Computed values

diffusion of the interstitial C along the coincidence interface of Al3Sc(111) with Ti-terminated TiN(111), 1:4 supercell match, relative rotation 0°, with the strain (-3.4% and -3.4%) applied to TiN
functional: DFT (PBEsol)
remark: the same calculation in r2SCAN missed its lab check; an idealized interface
segregation energy referenced to the identical defect in bulk Al$_3$Sc (negative values favor segregation): -0.71 eV

diffusion of the pair of substitutional S and a vacancy on Al sites along the Σ5 (310)[001] symmetric tilt grain boundary in L12 Al3Sc
functional: r2SCAN meta-GGA
remark: not checked against measurements
segregation energy referenced to the identical defect in bulk Al$_3$Sc (negative values favor segregation): -2.52 eV

diffusion of the Sc vacancy along the coincidence interface of Al3Sc(111) with Ti(0001), 1:4 coincidence cell, rotation angle 0°, Ti strained by -1.6% and -1.6%
functional: DFT (PBEsol)
remark: the same calculation in r2SCAN missed its lab check; an idealized interface
segregation energy referenced to the identical defect in bulk Al$_3$Sc (negative values favor segregation): -0.03 eV